Calculated properties

r²SCAN+rVV10 run on potassium magnesium indium iodide (K24Mg3InI32) (space group #225) finished: net spin moment = 0.00 μ_B/atom
hybrid DFT (HSE06) run on La17GdCu6O36 (space group C2/m) (remark: the magnetic order is undecided) finished: net spin moment = 0.12 μ_B/atom
DFT (r2SCAN) run on TaNb2N3 (space group P-6) finished: net spin moment = 0.00 μ_B/atom
DFT (r2SCAN) run on lutetium fluoride (LuF3) (space group #165) finished: net spin moment = 0.00 μ_B/atom